r2SCAN+rVV10 predicts that TiVSe2I2 (Imm2, #44) has an I 5p orbital occupancy per atom of 5.3 and a DOS-weighted average of E − E_VBM over occupied I 5p states of -3.25 eV.